Simulation summary

Task: estimate the HSE06 hybrid DFT result for C incorporated on the O sublattice in beta-Ga₂O₃ (charge +3, spin 1/2, on the O site with 3 Ga at a mean 1.91 Å, about C1 symmetry, nucleus: Ga with 3 O at 1.81 to 1.86 Å and 1 C at 2.01 Å, 2.01 Å from the atom with the most spin) (remark: this charge is never the stable one; the isotropic part lacks core polarization).
Answer: principal value of A(⁶⁹Ga) closest to zero 33.7 MHz, ⁶⁹Ga principal hyperfine coupling constant (second largest in magnitude) 43.7 MHz and gallium-69 hyperfine parameter along the principal axis of strongest coupling 84.8 MHz

Task: estimate the HSE06 hybrid DFT result for Ge on N's site in wurtzite GaN [P63mc] (charge 0, spin 1/2, about C1 symmetry, nucleus: Ga with 3 N at 1.91 to 1.93 Å and 1 Ge at 2.33 Å, 2.33 Å from the atom with the most spin) (remark: the isotropic part lacks core polarization).
Answer: principal value of A(⁶⁹Ga) closest to zero 151 MHz, ⁶⁹Ga principal hyperfine coupling constant (second largest in magnitude) 151 MHz and gallium-69 hyperfine parameter along the principal axis of strongest coupling 347 MHz